Simulation summary

NaLiTaNbO6 [R3], +1.2% uniaxial strain along [0001]
functional: GGA-PBE
calculated smallest direct gap: 4.266 eV

Sb2Ge3O9, sheet, +1.5% uniaxial strain in its plane, at right angles to a shortest lattice vector
functional: LDA
calculated smallest direct gap: 4.069 eV